Simulation summary

Crystal; Symmetry; Case; Theory; Result
In5S5Cl; P21/m; ε_biax = +2.25% in the (001) plane, all other strains zero; PBE; "strain energy 5.602 meV/atom; mean in-plane stress σ_∥ (positive = tensile) 1.547 GPa"
Cu2ClI; R-3m; -; PBE; formation energy -0.10 eV/atom